Calculated properties

| Formula | Symmetry | Case | experimental value | Theory | Remark | ΔH_f [eV atom⁻¹] |
|---|---|---|---|---|---|---|
| K2SnBr4 | #12 | - | - | r²SCAN+SOC | doubtful: it includes the strain energy of another functional's geometry | -1.57 |
| Nb2IrPd | #123 | - | - | r²SCAN+rVV10 | - | -0.47 |
| beta-K2SO4-type barium orthosilicate | - | - | formation enthalpy -2287.8 kJ/mol (298 K) | DFT-r2SCAN | - | -3.30 |
| CaMgZn2Al | #119 | - | - | SevenNet-l3i5 (machine-learned potential) | - | -0.24 |
| Ti6Ir7Al16 | #225 | - | - | DFT-r2SCAN | - | -0.86 |
| ordered Mg0.5Cd2.5Y4Ag | #139 | - | - | DFT-PBEsol | - | -0.33 |
| ordered Sr0.5Ca0.5Pt4B | #191 | - | - | DFT-r2SCAN | - | -0.73 |
| La4Ag2As4SO | #8 | - | - | DFT-PBEsol | - | -1.43 |
| ordered W0.4Mo0.6SSe | #8 | nanosheet, layer number N = 1 | - | vdW-DF2 | doubtful: it includes the strain energy of another functional's geometry | -0.58 |
| PdPt3Sn8 | #221 | - | - | r²SCAN-L | - | -0.36 |
| NaBa4Ta3O12 | Im-3m | - | - | DFT-HSE06 | - | -2.99 |
| Hf2ZrFe6Al3 | #71 | - | - | DFT-r2SCAN | doubtful | -0.15 |